{"formula": "FeSi-type PtAl", "xc": "r2SCAN-L", "volume per atom [Å³/atom]": 14.7}
{"formula": "Ba1 F1 Ga1 Ge1", "sg": "P4/nmm", "xc": "HSE06", "N(E) within ~0.2 eV of E_F [states/eV per atom]": 0.088}
{"formula": "Ba2HFI2", "sg": "P-4m2", "case": "-0.8% uniaxial strain along [110]", "xc": "PBEsol", "volume per atom [Å³/atom]": 27.4}
{"formula": "Al2 As1 P1", "sg": "Pmc2₁", "case": "under uniaxial strain of +1.5% in the [100] direction", "xc": "PBEsol", "remark": "without LO-TO splitting", "highest Γ-point phonon frequency [cm^-1]": 421}
{"formula": "LaLu2Ga2", "sg": "I4/mmm", "xc": "r2SCAN+rVV10", "N(E) within ~0.2 eV of E_F [states/eV per atom]": 0.520}
{"formula": "As1 Ga1 In1 P1", "sg": "I2₁2₁2₁", "xc": "WC", "heat of formation [eV per atom]": -0.27}
{"formula": "Al1 As3 P1 Sb3", "sg": "R3m", "xc": "PET-OMAD-S (machine-learned potential)", "remark": "doubtful: it relaxed to a cell whose proportions differ from the given one's by over 8%", "heat of formation [eV per atom]": 0.09}
{"formula": "SrCu2Te2", "sg": "I4/mmm", "case": "+2.4% uniaxial strain along [100]", "xc": "HSE06", "lowest zone-center optical phonon frequency (negative if imaginary) [cm^-1]": 38.90}